1. Na3MnCr2S6 [C2/m]: r2SCAN magnetic moment on the manganese atom 3.77 μB, magnetic moment on the chromium atom 2.80 μB
2. Na2Ni(SeO4)2 [P-1]: r2SCAN+U magnetic moment on the nickel atom 1.70 μB
3. TiPdPtGa [I-4m2]: r2SCAN magnetic moment on the titanium atom 0.43 μB, magnetic moment on the palladium atom 0.21 μB, magnetic moment on the platinum atom 0.14 μB, magnetic moment on the gallium atom 0.05 μB
4. LiPtH2F8 [P-1]: r2SCAN+rVV10 magnetic moment on the platinum atom 0.37 μB
5. Co10GaB3 [Fm-3m]: r2SCAN magnetic moment on the gallium atom -0.04 μB, magnetic moment on the boron atom -0.10 μB
6. C14H16CoN6O4S2 [P-1]: r2SCAN+rVV10 magnetic moment on the cobalt atom 2.58 μB
7. Bi2ReO6 [Aea2]: r2SCAN magnetic moment on the rhenium atom 0.21 μB
8. Na3GdCl6 [R3]: r2SCAN+rVV10 magnetic moment on the gadolinium atom 6.95 μB